## hexagonal LaPtIn(11-21) surface [P-62m, #189]
the study of adsorption in BEEF-vdW (on RPBE's structures) results
standard deviation σ_BEEF of the binding energy of adsorbed OOH: 0.33 eV